1. WMo2S4Te2 (Cm): rev-vdW-DF2 hole mass (harmonic mean over directions) 1.056 m_e